Within PBEsol, a neutral H interstitial in Hf6PdIn2 [P-62m] (27-atom cell) is found to have a density of states within about 0.4 eV of the Fermi level of 0.896 states/eV per atom.
Within r2SCAN, the (10-10) Pt5Ni surface [P-62m, #189] (16.3 Å film) is found to have a density of states within about 0.2 eV of the Fermi level of 1.143 states/eV per atom, a spin polarisation near the Fermi level of -26.11 % and a largest spin moment on one atom of 1.232 μB.
Within MS-B86bl, TiCoAs [Pnma] is found to have a density of states within about 0.4 eV of the Fermi level of 0.500 states/eV per atom.
the (100) SrCo2PAs surface [I4mm, #107] (5.7 Å film) was studied in rMS-RPBEl (remark: doubtful: it includes the strain energy of another functional's geometry), where its surface energy equals 1.21 J/m².
Within PBEsol, the (110) VMnAl2 surface [F-43m, #216] (16.6 Å film) is found to have a magnetic moment of 0.10 μB per atom.
Within rev-vdW-DF2, the V_{Cu}⁰ defect (next to 8 Cu and 4 Pd) in Pd4Cu5 [Immm, #71] (27-atom cell) is found to have a density of states within about 0.4 eV of the Fermi level of 0.675 states/eV per atom.
triclinic NbS3 was studied in HSE06+D3, where its computed smallest direct gap equals 1.476 eV. When NbS3 (type II, P21/m) is measured, the band gap is 0.38 eV (Peierls gap 2Δ of the charge-density-wave state).
Within r2SCAN, Te substituting for I (site 2 of 2) in K2NaYI6 [R3] (1 in 18) is found to have a computed widest gap near the Fermi level of 2.315 eV and a computed gap between filled and empty levels of 0.668 eV.
Within r2SCAN, the Ni_{Ti} defect in Ba3HfTi2O9 [P-3m1, #164] (1 in 4) is found to have a substitution energy of 8.50 eV.
Sn substituting for Si in Mn5Si3-type Zr5Si3 [P63/mcm] (1 in 12) was studied in OFR2 (remark: doubtful: it includes the strain energy of another functional's geometry), where its substitution energy equals 0.88 eV.
Within r2SCAN, the V_{Rh}⁰ defect (5-fold site) in Rh5Ge7 [I4mm, #107] (36-atom cell, Ge-rich) is found to have a formation energy of 2.23 eV.
The (010) surface of InSb2Se [P-1] (14.0 Å film) was studied in BLYP, where its computed smallest direct gap equals 0.900 eV.
The As_{Te} defect (site 2 of 4) in Hf4ZrSe6Te4 [P3m1, #156] (1 in 12) was studied in r²SCAN+D3(BJ), where its lattice constant a equals 3.825 Å, its lattice constant c equals 32.26 Å, its mean distance from the doped site to its 3 nearest neighbours equals 2.653 Å and its change in volume per atom equals -0.920 %.
Within r2SCAN, Ge substituting for Al (site 2 of 3) in ScIn2Al3N6 [Cm] (1 in 9) is found to have a lattice constant a of 12.36 Å, a lattice constant b of 3.292 Å, a lattice constant c of 7.766 Å, a mean distance from the doped site to its 4 nearest neighbours of 1.893 Å and a change in volume per atom of 0.967 %.
Within PET-OMat-S (machine-learned potential), the (101) Ta4FePt surface [P4/mcc, #124] (3.9 Å film) is found to have a surface energy of 2.44 J/m².
Within PBEsol+DMFT, kotulskite (PdTe) [P63/mmc, #194] is found to have a largest lasting moment of a d shell in the paramagnet of 0.027 μB and a largest instantaneous moment of a d shell of 0.746 μB.
A neutral Sn-on-Hf antisite (site 1 of 4) in Hf4SnSe9Te [Cm] (30-atom cell, from the pure elements) was studied in rVV10, where its formation energy equals 3.16 eV.
The N_{O} defect (site 2 of 4) in Ba3ZrTa2O9 [P4/mmm, #123] (1 in 18) was studied in MS-PBEl, where its substitution energy equals 2.54 eV.
Within PBEsol, the (110) Ti5In4Ga surface [P4/mmm, #123] (8.3 Å film) is found to have a surface energy of 1.46 J/m².
the (001) Sc2MoO6 surface [P42/mnm, #136] (4.6 Å film) was studied in r²SCAN+D3(BJ)-ATM, where its electron affinity equals 2.43 eV.
YB4 [P4/mbm] was studied in HSE12s, where its density of states within about 0.4 eV of the Fermi level equals 0.093 states/eV per atom.
Within vdW-DF2, the V_{Cu}⁰ defect in Y2Rh3Cu [R-3m, #166] (24-atom cell) is found to have a density of states within about 0.4 eV of the Fermi level of 0.816 states/eV per atom.
Within mBEEF, the (110) surface of GeSiC [I41md] (5.9 Å film) is found to have a work function of 5.31 eV.
the (100) Mg4PdAl surface [I422, #97] (16.8 Å film) was studied in PBEsol, where its density of states within about 0.2 eV of the Fermi level equals 0.445 states/eV per atom.